sapphire (alumina), ruthenium substitutional on aluminum (Ru_Al), charge +2, spin 3/2, about C3 symmetry, nucleus: Al with 6 O at 1.80 to 2.06 Å, 2.88 Å from the atom with the most spin, mean of 3 alike by DD-PBE0 on HSE06 geometries (remark: the isotropic part lacks core polarization) → isotropic ²⁷Al hyperfine coupling a 4.19 MHz, axial ²⁷Al hyperfine coupling b (A∥ = a + 2b) 0.98 MHz
wurtzite AlN (P63mc), Na on Al's site, charge -1, spin 1/2, about Cs symmetry, nucleus: Al with 4 N at 1.87 to 1.91 Å, 1.91 Å from the atom with the most spin by HSE06 (remark: the isotropic part lacks core polarization) → isotropic ²⁷Al hyperfine coupling a -24.0 MHz, axial ²⁷Al hyperfine coupling b (A∥ = a + 2b) 1.05 MHz